rhombohedral Nb6Cr7 (space group R-3m, No. 166) by r2SCAN meta-GGA → DOS near EF (about ±0.4 eV) 0.935 states/eV per atom